Simulation summary

* Ga2(TeO3)3·3H2O [R3c]: r2SCAN shifted to the HSE06 gap RI at 589 nm (polarization ⊥ c) 1.89, real part of the refractive index for E ∥ c at 589 nm 1.97
* NaO7Se2Sm [P2_1/c]: r2SCAN shifted to the HSE06 gap n(589 nm) at 29° from the a axis 1.76, refractive index for 589 nm light polarised parallel to the b-axis 1.83, principal index of refraction at λ = 589 nm with vibration direction 30° from c 1.88
* Ba3O6RbSb [R-3c]: r2SCAN shifted to the HSE06 gap RI at 589 nm (polarization ⊥ c) 1.93, real part of the refractive index for E ∥ c at 589 nm 1.91
* LiMnFeO4 [Imma]: r2SCAN+U shifted to the HSE06 gap refractive index for 589 nm light polarised parallel to the a-axis 2.39, refractive index for 589 nm light polarised parallel to the b-axis 2.27, real part of the refractive index for E ∥ c at 589 nm 2.35
* K3Sc(PO4)2 [P-3]: r2SCAN shifted to the HSE06 gap RI at 589 nm (polarization ⊥ c) 1.65, real part of the refractive index for E ∥ c at 589 nm 1.63
* thallium plutonium oxide TlPu2O6 [P-31m]: r2SCAN shifted to the HSE06 gap RI at 589 nm (polarization ⊥ c) 4.06, real part of the refractive index for E ∥ c at 589 nm 2.59
* rubidium cadmium tin chloride Rb2CdSnCl6 [R-3]: r2SCAN+rVV10 shifted to the HSE06 gap RI at 589 nm (polarization ⊥ c) 1.98, real part of the refractive index for E ∥ c at 589 nm 1.94
* ordered Bi2Te0.5S2.5 [C2/m]: r2SCAN shifted to the HSE06 gap + SOC real part of the refractive index for E ∥ c at 589 nm 3.09, refractive index for 589 nm light polarised parallel to the b-axis 3.34, n(589 nm) for E ⊥ bc 3.95
* C4HN5 [P2_1/c]: r2SCAN+rVV10 shifted to the HSE06 gap refractive index for 589 nm light polarised parallel to the b-axis 1.59, n(589 nm) at 11° from the a axis 1.87, principal index of refraction at λ = 589 nm with vibration direction 15° from c 2.03
* magnesium manganese oxide Mg11Mn2O13 [Immm]: r2SCAN+U shifted to the HSE06 gap refractive index for 589 nm light polarised parallel to the a-axis 1.77, refractive index for 589 nm light polarised parallel to the b-axis 1.79, real part of the refractive index for E ∥ c at 589 nm 1.77
* Na3Tl3CaBr8 [R-3m]: r2SCAN+rVV10 shifted to the HSE06 gap RI at 589 nm (polarization ⊥ c) 1.92, real part of the refractive index for E ∥ c at 589 nm 2.01
* Li2SeO4·H2O [P2_1]: r2SCAN shifted to the HSE06 gap n(589 nm) at 44° from the a axis 1.56, principal index of refraction at λ = 589 nm with vibration direction 26° from c 1.58, refractive index for 589 nm light polarised parallel to the b-axis 1.58
* alpha-NaFeO2-type CeKS2: r2SCAN+rVV10 shifted to the HSE06 gap RI at 589 nm (polarization ⊥ c) 2.12, real part of the refractive index for E ∥ c at 589 nm 1.99
* K-Na-Al-Bi compound K2NaAlBi2 [Ibam]: r2SCAN shifted to the HSE06 gap + SOC refractive index for 589 nm light polarised parallel to the a-axis 3.14, refractive index for 589 nm light polarised parallel to the b-axis 3.26, real part of the refractive index for E ∥ c at 589 nm 3.77
* AuO2PoRb5 [P4/mmm]: r2SCAN+rVV10 shifted to the HSE06 gap RI at 589 nm (polarization ⊥ c) 1.90, real part of the refractive index for E ∥ c at 589 nm 2.06
* potassium bismuth scandium selenide K2BiScSe4 [P2/m]: r2SCAN shifted to the HSE06 gap + SOC RI at 589 nm (close to the ab-plane normal) 2.78, refractive index for 589 nm light polarised parallel to the b-axis 3.50, n(589 nm) at 3° from the a axis 3.59
* zinc scandium indium oxide ZnScInO4 [Imma]: r2SCAN shifted to the HSE06 gap refractive index for 589 nm light polarised parallel to the a-axis 2.00, refractive index for 589 nm light polarised parallel to the b-axis 2.00, real part of the refractive index for E ∥ c at 589 nm 1.99
* NiPS3 [R-3]: r2SCAN+rVV10 shifted to the HSE06 gap RI at 589 nm (polarization ⊥ c) 3.05, real part of the refractive index for E ∥ c at 589 nm 2.42
* K3NpSi2O8 [C2/m]: r2SCAN shifted to the HSE06 gap principal index of refraction at λ = 589 nm with vibration direction 5° from c 1.74, refractive index for 589 nm light polarised parallel to the b-axis 1.75, refractive index at 589 nm nearly parallel to a* 1.81
* sodium silver zinc fluoride Na2AgZnF8 [P-1]: r2SCAN shifted to the HSE06 gap refractive index at 589 nm in a direction 46° from the b axis 1.49, n(589 nm) at 38° from the a axis 2.00, principal index of refraction at λ = 589 nm with vibration direction 46° from c 2.06
* lithium niobium oxide Li3NbO4 [P2/c]: r2SCAN shifted to the HSE06 gap refractive index for 589 nm light polarised parallel to the a-axis 2.00, refractive index for 589 nm light polarised parallel to the b-axis 2.00, index of refraction at 589 nm for light polarized perpendicular to the ab-plane 2.06
* O9Te2V2 [P2_1/c]: r2SCAN shifted to the HSE06 gap principal index of refraction at λ = 589 nm with vibration direction 29° from c 2.25, refractive index for 589 nm light polarised parallel to the b-axis 2.37, n(589 nm) at 33° from the a axis 2.42
* radium lanthanum manganese oxide Ra2La2Mn4O11 [Cmmm]: r2SCAN+U shifted to the HSE06 gap refractive index for 589 nm light polarised parallel to the a-axis 2.58, refractive index for 589 nm light polarised parallel to the b-axis 2.44, real part of the refractive index for E ∥ c at 589 nm 2.62
* barium strontium arsenide Ba2SrAs2 [P2_1/c]: r2SCAN+rVV10 shifted to the HSE06 gap refractive index for 589 nm light polarised parallel to the b-axis 3.54, n(589 nm) at 17° from the a axis 3.55, principal index of refraction at λ = 589 nm with vibration direction 12° from c 3.65
* C15H15NO4S [P-1]: r2SCAN+rVV10 shifted to the HSE06 gap refractive index at 589 nm in a direction 55° from the b axis 1.69, n(589 nm) at 29° from the a axis 1.77, refractive index at 589 nm in a direction 46° from the b axis 1.90
* cesium lithium plutonium sulfide CsLiPuS3 [P2_1/m]: r2SCAN+rVV10 shifted to the HSE06 gap n(589 nm) at 17° from the a axis 2.12, principal index of refraction at λ = 589 nm with vibration direction 37° from c 2.57, refractive index for 589 nm light polarised parallel to the b-axis 2.56
* lanthanum cerium bromide LaCeBr5 [P2_1/m]: r2SCAN+U shifted to the HSE06 gap refractive index for 589 nm light polarised parallel to the b-axis 1.20, principal index of refraction at λ = 589 nm with vibration direction 28° from c 2.05, n(589 nm) at 27° from the a axis 2.48
* lanthanum molybdenum oxide La6MoO12 [R-3]: r2SCAN shifted to the HSE06 gap RI at 589 nm (polarization ⊥ c) 2.20, real part of the refractive index for E ∥ c at 589 nm 2.14
* potassium thallium indium bromide K3Tl4InBr8 [R-3m]: r2SCAN shifted to the HSE06 gap + SOC RI at 589 nm (polarization ⊥ c) 2.16, real part of the refractive index for E ∥ c at 589 nm 2.17
* calcium silver tungsten oxide Ca2AgWO6 [P1]: r2SCAN shifted to the HSE06 gap n(589 nm) at 35° from the a axis 1.38, refractive index at 589 nm in a direction 32° from the b axis 2.12, principal index of refraction at λ = 589 nm with vibration direction 33° from c 2.39
* nickel zirconium sulfide NiZr2S4 [Cm]: r2SCAN shifted to the HSE06 gap n(589 nm) at 11° from the a axis 3.36, refractive index for 589 nm light polarised parallel to the b-axis 3.78, principal index of refraction at λ = 589 nm with vibration direction 17° from c 3.89
* Cl2S4TaTl5 [Amm2]: r2SCAN shifted to the HSE06 gap + SOC refractive index for 589 nm light polarised parallel to the a-axis 2.77, refractive index for 589 nm light polarised parallel to the b-axis 2.67, real part of the refractive index for E ∥ c at 589 nm 2.58